DFT results

compound, space group, functional, bulk modulus [GPa]
CoGa2Se4, P-3m1, r²SCAN+rVV10, 42